Simulation summary

[DFT (r2SCAN)] AuPd3 [Cmmm], at 3 GPa: cell volume per atom = 15.3 Å³ per atom
[DFT (r2SCAN)] Ca4N2Se [Cmcm]: cell volume per atom = 19.8 Å³ per atom